Calculated properties

zinc-blende Si0.5Ge0.5, (Vac_Ge + Vac_Si) complex, an ordered alloy, charge -3, spin 1/2, about C1 symmetry, nucleus: Ge with 3 Si at 2.43 to 2.45 Å, 3.3 Å from the atom with the most spin
functional: PBEsol on HSE06 geometries
remark: sensitive to the k-mesh; rough, as it's sensitive to the k-mesh; the isotropic part lacks core polarization
isotropic component of the germanium-73 hyperfine tensor: -4.63 MHz
anisotropic ⁷³Ge hyperfine coupling constant b (A∥ = a + 2b): -0.12 MHz

diamond-cubic germanium, N_Ge center, at the measured lattice, charge 0, spin 1/2, about C3v symmetry, nucleus: Ge with 4 Ge at 2.45 to 2.47 Å, 6.35 Å from the atom with the most spin, mean of 6 alike
functional: r²SCAN on HSE06 geometries
remark: probably depends on the cell's size; sensitive to the k-mesh; the isotropic part lacks core polarization
isotropic component of the germanium-73 hyperfine tensor: -11.8 MHz
anisotropic ⁷³Ge hyperfine coupling constant b (A∥ = a + 2b): -0.38 MHz

rutile germanium oxide, Vac_Ge center, charge -1, spin 1/2, about Cs symmetry, nucleus: Ge with 6 O at 1.73 to 2.03 Å, 2.86 Å from the atom with the most spin
functional: r²SCAN on HSE06 geometries
remark: the state is in doubt; the isotropic part lacks core polarization
isotropic component of the germanium-73 hyperfine tensor: 4.91 MHz
anisotropic ⁷³Ge hyperfine coupling constant b (A∥ = a + 2b): 0.16 MHz

alpha-quartz silicon dioxide (P3221), Ge_Si center, charge -1, spin 1/2, about C1 symmetry, nucleus: Ge with 4 O at 1.80 to 1.92 Å, part of the defect and with the most spin
functional: PBEsol on HSE06 geometries
remark: a lower, rearranged state exists; the isotropic part lacks core polarization
isotropic component of the germanium-73 hyperfine tensor: -724 MHz
anisotropic ⁷³Ge hyperfine coupling constant b (A∥ = a + 2b): -9.74 MHz